DFT (PBEsol) run on Pb2SnS2Te [#156], S_i^×, 24-atom host supercell, chemical potentials taken from the elemental phases (remark: doubtful: it includes the strain energy of another functional's geometry) finished: formation energy = 0.83 eV
MACE-MPA-0 (machine-learned potential) run on SnSi3O8 [Immm], neutral Si vacancy (site 1 of 2), 36-atom cell, from the pure elements finished: formation energy = 12.96 eV
WC run on Cd2Mn3O8 [P63mc], neutral Cd vacancy (6-fold site), 26-atom cell, from the pure elements (remark: doubtful: it includes the strain energy of another functional's geometry) finished: formation energy = 3.80 eV
DFT (LDA) run on MgAl3 [Cmmm], neutral Al-on-Mg antisite, 32-atom cell, Mg-rich (remark: doubtful: it includes the strain energy of another functional's geometry) finished: formation energy = 0.02 eV
SevenNet-0+D3(BJ) (machine-learned potential) run on InAlP2 [#115], Cu_i^×, 32-atom host supercell, chemical potentials taken from the elemental phases finished: formation energy = 1.03 eV
DFT (PBEsol) run on SiGe2N4 [#11], Va_Ge^× (site 2 of 2), 28-atom host supercell, chemical potentials taken from the elemental phases finished: formation energy = 9.58 eV
PET-OMat-S (machine-learned potential) run on Ti4TeS3 [P-6m2], neutral S vacancy (site 1 of 2), 32-atom cell, from the pure elements finished: formation energy = 4.04 eV
SevenNet-0 (machine-learned potential) run on BaCaTi2O6 [#38], Va_O^× (3-fold site), 30-atom host supercell, chemical potentials taken from the elemental phases finished: formation energy = 4.72 eV
DFT (PBE) run on YAuPb [F-43m], neutral Au-on-Y antisite, 24-atom cell, from the pure elements finished: formation energy = 3.38 eV
MACE-MPA-0 (machine-learned potential) run on KNaTe [Pnma], neutral K interstitial, 24-atom cell, from the pure elements finished: formation energy = 0.79 eV
SevenNet-l3i5+D3(BJ) (machine-learned potential) run on In3GaTe2Se2 [#156], In_Te^× (next to 3 Ga), 32-atom host supercell, chemical potentials taken from the elemental phases finished: formation energy = 1.48 eV
PET-OMat-S (machine-learned potential) run on Sc2InAlN4 [#156], Va_Al^×, 32-atom host supercell, chemical potentials taken from the elemental phases finished: formation energy = 7.69 eV
DFT (PBEsol) run on VSnO4 [#65], Va_V^×, 24-atom host supercell, chemical potentials taken from the elemental phases finished: formation energy = 7.34 eV
SevenNet-l3i5 (machine-learned potential) run on GeSi3O8 [P2/m], neutral Si vacancy (site 1 of 2), 48-atom cell, from the pure elements finished: formation energy = 13.96 eV
DFT (PBEsol) run on yttrium indium oxide [#155], Va_O^× (site 2 of 2), 30-atom host supercell, chemical potentials taken from the elemental phases finished: formation energy = 4.34 eV
DFT (PBE) run on barium titanium oxide [#38], F_i^×, 30-atom host supercell, chemical potentials taken from the elemental phases finished: formation energy = 0.84 eV
DFT (r2SCAN) run on Na2AgBi3S6 [#2], Va_Bi^× (site 1 of 2), 24-atom host supercell, chemical potentials taken from the elemental phases (remark: doubtful: it includes the strain energy of another functional's geometry) finished: formation energy = 3.15 eV
DFT (PBE) run on CdHgSeTe [P3m1], neutral Se vacancy, 36-atom cell, from the pure elements (remark: doubtful: it includes the strain energy of another functional's geometry) finished: formation energy = 0.96 eV
DFT (PBE) run on magnesium fluoride [#74], Va_F^× (3-fold site), fluorine-rich, 24 atoms/cell finished: formation energy = 6.60 eV
DFT (PBEsol) run on GaAlN2 [P3m1], neutral Ga vacancy (site 1 of 2), 32-atom cell, from the pure elements finished: formation energy = 7.50 eV
rev-vdW-DF2 run on TaNbP2 [#44], Va_Nb^×, 36-atom host supercell, chemical potentials taken from the elemental phases (remark: doubtful: it includes the strain energy of another functional's geometry) finished: formation energy = 4.42 eV
DFT (PBEsol) run on SnSi5N8 [#166], O_i^×, 28-atom host supercell, chemical potentials taken from the elemental phases finished: formation energy = 0.29 eV
revPBE run on Cd3ZnS4 [P3m1], neutral Cd vacancy (site 1 of 3), 32-atom cell, from the pure elements (remark: doubtful: it includes the strain energy of another functional's geometry) finished: formation energy = 3.41 eV
DFT (PBEsol) run on GaAlP2 [#160], Va_P^× (next to 3 Ga and 1 P), 28-atom host supercell, chemical potentials taken from the elemental phases finished: formation energy = 2.40 eV
DFT (PBEsol) run on Ge3Si5 [#160], Si_Ge^× (site 1 of 3), germanium-rich, 32 atoms/cell (remark: doubtful) finished: formation energy = -0.09 eV
MACE-MPA-0 (machine-learned potential) run on CSi2 [#156], Va_C^× (site 2 of 2), silicon-rich, 24 atoms/cell finished: formation energy = 2.28 eV
optB88-vdW run on MgCd2STe2 [#119], H_i^×, 30-atom host supercell, chemical potentials taken from the elemental phases (remark: doubtful: it includes the strain energy of another functional's geometry) finished: formation energy = 1.47 eV
DFT (r2SCAN) run on InGaSb2 [#8], Va_In^× (10-fold site), 32-atom host supercell, chemical potentials taken from the elemental phases (remark: doubtful: it includes the strain energy of another functional's geometry) finished: formation energy = 0.46 eV
PET-OMat-S (machine-learned potential) run on Sn3SSeTe [#156], Se_i^×, 24-atom host supercell, chemical potentials taken from the elemental phases finished: formation energy = 1.70 eV
revPBE+D3(BJ) run on GaAl5Sb6 [Pm], neutral Al-on-Sb antisite (site 6 of 6), 24-atom cell, from the pure elements (remark: doubtful: it includes the strain energy of another functional's geometry) finished: formation energy = 2.49 eV
MACE-MPA-0 (machine-learned potential) run on LiMgN [Pnma], neutral N vacancy, 24-atom cell, from the pure elements finished: formation energy = 3.30 eV
DFT (r2SCAN) run on HfSSe [#156], Va_S^×, (0001) biaxial strain ε = +1.5%, 27-atom cell, relative to the pure elements (remark: doubtful: it includes the strain energy of another functional's geometry) finished: formation energy = 4.36 eV